Calculations on PdCoO2 delafossite (uniaxial [1-100] strain of +1.5%) with r²SCAN yield a frequency of the lowest Γ-point optical mode (negative values denote imaginary frequencies) of 161.7 cm-1.
Calculations on GeF4 (germanium(IV) fluoride) (#217) (pressure: 3 GPa) with PBEsol+D3(BJ) yield a frequency of the lowest Γ-point optical mode (negative values denote imaginary frequencies) of 127.9 cm-1.
Calculations on InBN2 (P-4m2) with r²SCAN yield a frequency of the lowest Γ-point optical mode (negative values denote imaginary frequencies) of 248.7 cm-1, a directionally averaged lattice thermal conductivity κL at 300 K of 26.48 W m⁻¹ K⁻¹, a lattice thermal conductivity perpendicular to the c axis at 300 K of 28.32 W m⁻¹ K⁻¹ and a Tr(κL)/3 at 300 K with zero isotopic mass variance of 26.63 W m⁻¹ K⁻¹.
Calculations on TaNb4Mo (#65) (uniaxial [100] strain of -1%) with GGA-PBEsol yield a frequency of the lowest Γ-point optical mode (negative values denote imaginary frequencies) of 114.7 cm-1.
With GGA-PBEsol, we obtain for FeMnO3 (#148) a frequency of the lowest Γ-point optical mode (negative values denote imaginary frequencies) of 167.0 cm-1.
Calculations on NbIrCuAl (#216) with LDA yield a frequency of the lowest Γ-point optical mode (negative values denote imaginary frequencies) of 95.53 cm-1.
Calculations on Ca4Zr3PbO12 (#229) with r²SCAN yield a frequency of the lowest Γ-point optical mode (negative values denote imaginary frequencies) of -236.8 cm-1, a mean clamped-ion dielectric constant of 4.263, an isotropically averaged refractive index n(λ → ∞) of 2.065 and a birefringence Δn (ne − no) of 0.000.
With r²SCAN+rVV10, we obtain for InScSeTe2 (#166) a frequency of the lowest Γ-point optical mode (negative values denote imaginary frequencies) of -27.34 cm-1.
Calculations on KAu2 (#74) with r²SCAN yield a frequency of the lowest Γ-point optical mode (negative values denote imaginary frequencies) of 41.48 cm-1.
With rVV10, we obtain for P4Se4Br3Cl (Cm) a frequency of the lowest Γ-point optical mode (negative values denote imaginary frequencies) of 23.24 cm-1.
Calculations on LaBiGa2O6 (#146) with SevenNet-l3i5 (machine-learned potential) yield a frequency of the lowest Γ-point optical mode (negative values denote imaginary frequencies) of 101.4 cm-1.
Calculations on Ca4AsSbO (#107) with r²SCAN yield a frequency of the lowest Γ-point optical mode (negative values denote imaginary frequencies) of 90.80 cm-1, a directionally averaged lattice thermal conductivity κL at 300 K of 3.567 W m⁻¹ K⁻¹, a lattice thermal conductivity perpendicular to the c axis at 300 K of 3.985 W m⁻¹ K⁻¹, a phonon thermal conductivity along the c-axis at 300 K of 2.732 W m⁻¹ K⁻¹ and a Tr(κL)/3 at 300 K with zero isotopic mass variance of 3.598 W m⁻¹ K⁻¹.